1. Cs3Pb2I7 [I4/mmm]: r2SCAN+rVV10 cesium 5p occupation number per atom 6.0, band center ε_5p − E_VBM of occupied Cs states -8.16 eV, lead 6s occupation number per atom 2.0, band center ε_6s − E_VBM of occupied Pb states -7.15 eV, lead 6p occupation number per atom 1.7, iodine 5p occupation number per atom 5.5
2. Ba2NiAuN [P4/mmm]: r²SCAN real part of the dielectric function at 633 nm -1.6, absorptive part ε_2 of the complex permittivity for 633 nm light 6.0
3. Ba3Mg4Au4 [Immm]: r²SCAN formation energy from the elements -0.61 eV atom⁻¹
4. Cd2SiS4 [I-42m]: r2SCAN + spin-orbit coupling magnitude of the valence-band spin splitting 0.00 meV, coefficient α of the SOC-induced valence-band spin splitting 0.08 eV Å, conduction band spin-splitting energy 0.00 meV
5. LaCu10In [Pmmm]: r²SCAN unscreened plasma energy of the conduction electrons 4.74 eV, minimum unscreened plasma energy over polarizations 4.33 eV, ħω of the lowest plasmon 10.77 eV, localized surface plasmon resonance quality factor −ε_1/ε_2 at 633 nm 0.81, solar-weighted absorptance of an optically thick sample 30 %, daylight transmission at 10 nm thickness 30 %
6. TaMoRh6 [P4/mmm]: r²SCAN Mo quadrupolar coupling magnitude 0.391 MHz, highest nuclear quadrupole resonance frequency of molybdenum 0.117 MHz
7. BaYPd2In4 [Amm2]: r²SCAN reflection dip wavelength λ_dip 670 nm, R at the reflectance dip 53 %
8. YZr2Al2 [P4/mbm]: r²SCAN reflectance at 450 nm 42 %, reflectance at 550 nm 44 %, reflectance at 633 nm 45 %, reflectance at 650 nm 46 %
9. SiSe [Imma]: r2SCAN+rVV10 shifted to the HSE06 gap calculated absorption threshold measured from the band-gap energy 0.01 eV, threshold energy for direct absorption of 10 per micrometer 3.97 eV, direct-transition absorption coefficient α(589 nm) 1.6 per μm, ideal solar cell efficiency for a 0.5 μm thick absorber with direct absorption only 22.1 %
10. C12H15NO8S [P21]: r2SCAN+rVV10 shortest C–H bond length 1.08 Å, shortest C–O bond length 1.22 Å, shortest C–N bond length 1.37 Å, shortest O–S bond length 1.43 Å
11. Mg2Au2Bi [P4/mbm]: r²SCAN ρλ product along the least favorable axis 14.8 ×10⁻¹⁶ Ω m²
12. vacancy-ordered double perovskite Rb2SnBr6 [Fm-3m]: r2SCAN+rVV10 V/N 33.0 Å³/atom
13. ZrNi5 [P6/mmm]: r²SCAN net magnetic moment μ 0.26 Bohr magnetons per atom
14. Ca3PtBi2 [Pnma]: r2SCAN+rVV10 bare plasma frequency ω_pl 0.35 eV, Fermi-surface rms average of v_F 2.33 ×10⁵ m/s, ħω_p,min 0.26 eV, highest plasma frequency ω_p in any direction 0.49 eV, ρ × λ (best axis) 533 ×10⁻¹⁶ Ω m²
15. trirutile Li2TiF6: r2SCAN + spin-orbit coupling magnitude of the valence-band spin splitting 0.00 meV, coefficient α of the SOC-induced valence-band spin splitting 0.00 eV Å, conduction band spin-splitting energy 0.00 meV, SOC-induced spin-splitting parameter α (conduction band) 0.00 eV Å
16. La2NiGaSe5 [Cmc21]: r²SCAN calculated smallest direct band-gap energy E_g,dir 0.30 eV
17. ZrNi4Sb [F-43m]: r²SCAN (remark: metallic, and in good metals electrons carry most of the heat) B/G 2.99, v_l 5.31 km s⁻¹, speed of sound (transverse waves) 2.55 km s⁻¹, v_m 2.87 km s⁻¹, Debye temperature 358 K, κ_ph,min 1.0 W/mK
18. Ba2AcNbO6 [R-3]: r²SCAN shortest Nb–O bond length 2.01 Å, shortest Ac–O bond length 2.47 Å, shortest Ba–O bond length 2.69 Å
19. Cs2NaScH6 [Fm-3m]: r²SCAN electron band mass 1.10 m₀
20. BaSrPdO3 [C2/m]: r²SCAN B/G 1.97, v_l 5.15 km s⁻¹, speed of sound (transverse waves) 2.83 km s⁻¹, v_m 3.16 km s⁻¹, Debye temperature 371 K, κ_ph,min 0.94 W/mK
21. YPt6Ga [P4/mmm]: r²SCAN (remark: metallic, and in good metals electrons carry most of the heat) B/G 3.21, v_l 4.14 km s⁻¹, speed of sound (transverse waves) 1.94 km s⁻¹, v_m 2.18 km s⁻¹, Debye temperature 258 K, κ_ph,min 0.70 W/mK
22. Ag(AsF6)F [Imma]: r²SCAN largest spin magnetic moment in an atom-centered sphere 0.47 μB, average spin splitting in the highest 1 eV of occupied states 0.014 eV, mean spin splitting ⟨ΔE_s⟩ of the empty bands (lowest 1 eV) 0.012 eV, relative energy of the lowest-lying non-altermagnetic spin structure (lowest altermagnet taken as zero) 0.0 meV per magnetic atom
23. CsAgYCl5 [C2/c]: r2SCAN+rVV10 Bader volume averaged over Cs sites 37.9 Å^3, Bader volume averaged over Ag sites 24.9 Å^3, Bader volume averaged over Y sites 13.9 Å^3, Bader volume averaged over Cl sites 34.0 Å^3
24. Co2NiRh [I4/mmm]: r²SCAN V/N 11.8 Å³/atom
25. Cs2CaYbP2 [P-4m2]: r2SCAN+rVV10 V/N 33.7 Å³/atom
26. Pd3VTe8 [C2/m]: r2SCAN+rVV10 tellurium 5p occupation number per atom 4.2, mean energy of the filled tellurium 5p states measured from the Fermi level -3.16 eV
27. CsLaNiBr6 [P312]: r2SCAN+U+rVV10 shifted to the HSE06 gap ordinary refractive index at 589 nm 1.81, index of refraction for c-polarized light (589 nm) 1.77
28. Ba2SrUO6 [Fm-3m]: r²SCAN calculated smallest same-k valence-to-conduction gap with SOC 2.18 eV
29. SrCa2AlO [P4/mmm]: r²SCAN density of states at the Fermi level 0.52 per eV per atom
30. KNaSnF6 [P312]: r²SCAN energy above hull (E_hull) 17 meV/atom, crystal binding energy relative to isolated atoms 4.11 eV atom⁻¹, D_calc 3.15 g/cc, formation energy per atom including spin-orbit coupling -2.948 eV atom⁻¹
31. CsNa2BS3 [Pmmn]: r2SCAN+rVV10 electron DOS effective mass 3.2 m₀, 300 K effective density of conduction-band states N_C 1.4e+20 cm^-3, energy offset of the second conduction band from the first 0.11 eV, effective mass (holes) 1.3 m₀, m_dh* 1.9 m₀, effective density of states at the valence band edge at 300 K 6.4e+19 cm^-3
32. Y3As2S [Immm]: r²SCAN shear modulus 59.5 GPa, Young's modulus E 145 GPa, Poisson's ratio σ 0.22, D_calc 5.28 g/cc, bulk modulus B 86.4 GPa, A^U 0.56